lanthanum and niobium co-doped Hf0.5Zr0.5O2, monoclinic P21/c polymorph, 12.5% and 12.5% of cation sites respectively, fully relaxed Hf12Zr12La4Nb4O64 supercell, one special quasi-random structure | r2SCAN+rVV10 | β: 98.5 deg | volume/cation: 36.09 Å3
monoclinic (P21/c) ZrO2 with Tb on 6.25% of the cation sites and compensating vacancies on 1.56% of the O sites, stress-free, one quasi-random Zr30Tb2O63 cell | r2SCAN+rVV10 | β: 99.1 deg | volume/cation: 35.59 Å3
P21/c monoclinic phase of ZrO2 with Ca dopants at 3.12% of cation sites and charge-neutralizing O vacancies at 1.56% of sites, in-plane cell vectors of the polar phase's (001) plane scaled by -3% biaxial strain, own orientation of lowest energy, one special quasi-random Zr31CaO63 cell | r2SCAN+rVV10 | β: 97.4 deg | volume/cation: 33.75 Å3 | in-plane film stress, averaged over the two in-plane directions (tensile > 0): -13.9 GPa
monoclinic ZrO2 of space group P21/c doped with Gd (12.5% of cation sites) and Si (6.25% of cation sites), compensated by vacancies on 3.12% of O sites, fully relaxed Zr26Gd4Si2O62 supercell, one special quasi-random structure | r2SCAN+rVV10 | β: 99.0 deg | volume/cation: 35.72 Å3
magnesium and tungsten co-doped ZrO2, monoclinic P21/c polymorph, 3.12% and 3.12% of cation sites respectively, fully relaxed Zr30MgWO64 supercell, one special quasi-random structure | r2SCAN+rVV10 | β: 99.0 deg | volume/cation: 34.82 Å3
P21/c monoclinic phase of ZrO2 with Zn dopants at 9.38% of cation sites and charge-neutralizing O vacancies at 4.69% of sites, fully relaxed Zr29Zn3O61 supercell, one special quasi-random structure | r2SCAN+rVV10 | β: 99.0 deg | volume/cation: 34.81 Å3
monoclinic (P21/c) ZrO2 with Sc on 6.25% of the cation sites and Nb on 6.25% of the cation sites, stress-free, one quasi-random Zr28Sc2Nb2O64 cell | r2SCAN+rVV10 | β: 99.2 deg | volume/cation: 34.72 Å3
yttrium and niobium co-doped ZrO2, monoclinic P21/c polymorph, 6.25% and 6.25% of cation sites respectively, in-plane cell vectors of the polar phase's (001) plane scaled by 0% biaxial strain, own orientation of lowest energy, one special quasi-random Zr28Y2Nb2O64 cell | r2SCAN+rVV10 | β: 98.5 deg | volume/cation: 34.88 Å3 | in-plane film stress, averaged over the two in-plane directions (tensile > 0): -0.7 GPa
P21/c monoclinic phase of ZrO2 with Lu dopants at 6.25% of cation sites and charge-neutralizing O vacancies at 1.56% of sites, fully relaxed Zr30Lu2O63 supercell, one special quasi-random structure | r2SCAN+rVV10 | β: 99.2 deg | volume/cation: 35.26 Å3
Ce-doped m-HfO2 (P21/c, 6.25% of cation sites) with layer-by-layer dopant filling of adjacent cation planes normal to the polar phase's c axis, Hf30Ce2O64 supercell, cell shape and volume relaxed to zero stress | r2SCAN+rVV10 | β: 99.1 deg | volume/cation: 34.76 Å3
monoclinic (P21/c) HfO2 with La on 6.25% of the cation sites, Sc on 6.25% of the cation sites and compensating vacancies on 3.12% of the O sites, stress-free, one quasi-random Hf28La2Sc2O62 cell | r2SCAN+rVV10 | β: 97.9 deg | volume/cation: 34.74 Å3
gadolinium and niobium co-doped ZrO2, monoclinic P21/c polymorph, 3.12% and 3.12% of cation sites respectively, fully relaxed Zr30GdNbO64 supercell, one special quasi-random structure | r2SCAN+rVV10 | β: 99.0 deg | volume/cation: 35.10 Å3
cation-anion co-doped m-HfO2 (P21/c), V on 12.5% of cation sites, N on 6.25% of anion sites, fully relaxed Hf28V4O60N4 supercell, one special quasi-random structure | r2SCAN+rVV10 | β: 99.1 deg | volume/cation: 33.92 Å3
P21/c monoclinic phase of Hf0.5Zr0.5O2 with Fe dopants at 6.25% of cation sites and charge-neutralizing O vacancies at 1.56% of sites, fully relaxed Hf15Zr15Fe2O63 supercell, one special quasi-random structure | r2SCAN+rVV10 | β: 99.2 deg | volume/cation: 34.48 Å3 | overall spin moment of the cell obtained from a parallel-spin initial guess: 10 μB
monoclinic HfO2 of space group P21/c doped with La (12.5% of cation sites) and Ti (6.25% of cation sites), compensated by vacancies on 3.12% of O sites, fully relaxed Hf26La4Ti2O62 supercell, one special quasi-random structure | r2SCAN+rVV10 | β: 98.3 deg | volume/cation: 35.22 Å3
P21/c ZrO2 with 6.25% of the cations replaced by Ge, in-plane cell vectors of the polar phase's (001) plane scaled by 0% biaxial strain, own orientation of lowest energy, one special quasi-random Zr30Ge2O64 cell | r2SCAN+rVV10 | β: 98.2 deg | volume/cation: 34.81 Å3 | in-plane film stress, averaged over the two in-plane directions (tensile > 0): 2.0 GPa
P21/c monoclinic phase of HfO2 with Bi dopants at 12.5% of cation sites and charge-neutralizing O vacancies at 3.12% of sites, fully relaxed Hf28Bi4O62 supercell, one special quasi-random structure | r2SCAN+rVV10 | β: 98.8 deg | volume/cation: 35.68 Å3
monoclinic ZrO2 of space group P21/c doped with Al (6.25% of cation sites) and Si (3.12% of cation sites), compensated by vacancies on 1.56% of O sites, fully relaxed Zr29Al2SiO63 supercell, one special quasi-random structure | r2SCAN+rVV10 (remark: the monoclinic phase is strongly distorted) | β: 98.8 deg | volume/cation: 34.70 Å3
monoclinic HfO2 of space group P21/c doped with La (3.12% of cation sites) and Sc (3.12% of cation sites), compensated by vacancies on 1.56% of O sites, fully relaxed Hf30LaScO63 supercell, one special quasi-random structure | r2SCAN+rVV10 | β: 99.1 deg | volume/cation: 34.50 Å3
P21/c monoclinic phase of Hf0.5Zr0.5O2 with Be dopants at 9.38% of cation sites and charge-neutralizing O vacancies at 4.69% of sites, fully relaxed Zr15Hf14Be3O61 supercell, one special quasi-random structure | r2SCAN+rVV10 | β: 99.1 deg | volume/cation: 34.59 Å3
P21/c Hf0.5Zr0.5O2 with 12.5% of the cations replaced by C, fully relaxed Hf14Zr14C4O64 supercell, one special quasi-random structure | r2SCAN+rVV10 | β: 98.8 deg | volume/cation: 34.98 Å3
monoclinic (P21/c) HfO2 with P on 12.5% of the cation sites and compensating vacancies on 3.12% of the cation sites, stress-free, one quasi-random Hf27P4O64 cell | r2SCAN+rVV10 | β: 97.7 deg | volume/cation: 34.33 Å3
monoclinic Hf0.5Zr0.5O2 of space group P21/c doped with La (6.25% of cation sites) and Ge (3.12% of cation sites), compensated by vacancies on 1.56% of O sites, fully relaxed Zr15Hf14La2GeO63 supercell, one special quasi-random structure | r2SCAN+rVV10 | β: 98.6 deg | volume/cation: 35.20 Å3
monoclinic (P21/c) HfO2 with Lu on 6.25% of the cation sites and compensating vacancies on 1.56% of the O sites, stress-free, one quasi-random Hf30Lu2O63 cell | r2SCAN+rVV10 | β: 99.3 deg | volume/cation: 34.50 Å3